DFT results

With mBEEF, we obtain for monoclinic CdZn2Se3(010) surface [Cc] (18.4 Å slab) (remark: doubtful: it includes the strain energy of another functional's geometry) an E_surf of 0.33 J/m^2.
Calculations on a Zn(Ga) center in orthorhombic RuPdGaAl [Pmmm] (1/8 substitution) with hybrid DFT (HSE06) yield a density of states N(E) averaged over approximately E_F ± 0.4 eV of 0.156 states/eV per atom.
With DFT (r2SCAN), we obtain for GeBi2Te4 [R-3m] a computed largest eigenvalue gap in the neighborhood of the Fermi level of 0.830 eV and a computed gap between the highest occupied and lowest unoccupied levels of 0.830 eV. In the lab, GeBi2Te4 (R-3m) shows a band gap of 0.2 eV (0 K).
With MACE-MPA-0 (machine-learned potential), we obtain for a Ba(K) center (8-fold site) in orthorhombic K2P3 [Fddd] (1/16 substitution) a ΔE_sub of -0.89 eV.
Calculations on tetragonal Rh2Co3 [I4/mmm] with WC yield a total magnetic moment per atom of 1.04 μ_B/atom.
Calculations on rhombohedral KCrSeTe(11-20) surface [R3m] (7.9 Å slab) with HISS yield a maximum local spin moment of 3.471 Bohr magnetons.
Calculations on an ultrathin sheet of monoclinic Hf3Zr2S4Se6 [Cm] (thickness of 2 layers) with HSE06+D3 yield a computed E_gap of 1.35 eV.
With HSEsol, we obtain for the (11-20) surface of Nb4InC2Se [P-6m2] (8.1 Å film) a density of states N(E) averaged over approximately E_F ± 0.2 eV of 0.363 states/eV per atom.
With r2SCAN+rVV10, we obtain for tetragonal WPtCu(100) surface [P4/nmm] (5.5 Å slab) a density of states N(E) averaged over approximately E_F ± 0.2 eV of 0.594 states/eV per atom.
With DFT (r2SCAN), we obtain for a neutral Ca(Al) center in rhombohedral Ca2RhAl3 [R-3m] (24-atom simulation cell, with respect to the elemental phases) a formation enthalpy of 2.14 eV.
Calculations on orthorhombic CsRb2Mg12As9 [Cmmm] with DFT (r2SCAN) yield a computed E_gap of 1.52 eV.
Calculations on tetragonal LaNiAgSi2(100) surface [P4/nmm] (8.3 Å slab) with r2SCAN+rVV10 yield an E_surf of 1.67 J/m^2.